First-principles data

Within r2SCAN+rVV10, TiSn₂O₄ (titanium tin oxide) in P4₂/mbc is found to have a formation energy of -2.26 eV/atom.
SrMgC₄ (strontium magnesium carbide) in R32 was studied in r2SCAN, where its formation energy equals 0.11 eV/atom.
fluorite-type SrCl2 in Fm-3m was studied in r2SCAN+rVV10, where its bulk modulus equals 40 GPa. In experiments on SrCl2 (Fm-3m), the bulk modulus is 37.04 GPa (fluorite, single crystal, 300 K, isothermal, resonance).
Within r2SCAN, CaCo₃C (calcium cobalt carbide) in Pm3̄m is found to have a magnetic moment of 0.00 μB/atom.
Within r2SCAN+rVV10, SrCaSe2 in R-3m is found to have a volume of 28.0 Å³/atom.
Within HSE06, Mg₂SiS₄ in I4̄2m is found to have a theoretical least direct gap of 5.06 eV, a density of 2.06 g/cm³ and an energy above competing phases of 43 meV/atom.
Ti₃SnN (titanium tin nitride) in Pm3̄m was studied in PBE, where its volume equals 14.9 Å³/atom.
VReCl₆ (vanadium rhenium chloride) in P31m was studied in r2SCAN+U, where its magnetic moment equals 0.00 μB/atom.
PbCu2O4 in I41/a was studied in r2SCANh, where its magnetic moment equals 0.00 μB/atom.
Pd₁₅P₂ (palladium phosphide) in R3̄ was studied in r2SCAN, where its magnetic moment equals 0.00 μB/atom.
BaFe(PO₄)₂ in C2/m was studied in r2SCAN+U, where its volume equals 13.5 Å³/atom.
LiMnAlSb₂ (lithium manganese aluminum antimonide) in P4̄m2 was studied in r2SCAN, where its density equals 4.24 g/cm³ and its cohesive energy equals 3.04 eV/atom.
MnB₂O₄ in C2/c (compare: mixture) was studied in LDA, where its volume in LDA equals 7.94 Å³ per atom, its formation energy in LDA equals -2.321 eV per atom and its largest moment on an atom in LDA equals 3.97 μB.
MnBe₄Zn intermetallic in F4̄3m was studied in PBE, where its formation energy equals -0.04 eV/atom.
AgAsSe₂ in P2₁/c was studied in r2SCAN, where its formation energy equals -0.12 eV/atom. In the lab, AgAsSe2 (phase not stated) shows a formation enthalpy of -54.4 kJ/mol (298 K, EMF).
NbSe₂Br₂ in C2/m was studied in rev-vdW-DF2, where its magnetic moment equals 0.00 μB/atom.
NaGeAsO₅ in C2/c was studied in r2SCAN, where its volume equals 10.8 Å³/atom.
Within r2SCAN, Sc₃Fe₄AlGe (scandium iron aluminum germanide) in I2₁2₁2₁ is found to have a volume of 15.5 Å³/atom.
RbSrBi intermetallic in R3̄m was studied in r2SCAN, where its theoretical band gap equals 1.06 eV.
ZnBe₃ReN₅ (zinc beryllium rhenium nitride) in Cc was studied in r2SCAN, where its magnetic moment equals 0.00 μB/atom.
Within r2SCAN, Ti₄WSi₃ (titanium tungsten silicide) in I4/mcm is found to have a formation energy of -0.73 eV/atom.
Within HSEsol, chalcopyrite LiGaTe2 in I-42d is found to have a theoretical band gap of 2.46 eV. Experimentally, it has a band gap of 2.31 eV (chalcopyrite).
hexagonal BaI₂ was studied in HSE06, where its theoretical band gap equals 3.96 eV.
Co₂O₃ (cobalt oxide) in C2/m was studied in r2SCAN, where its largest atomic moment equals 2.54 μB, its magnetisation equals 0.00 T and its lead of parallel spins over the best other order equals -200 meV per magnetic atom.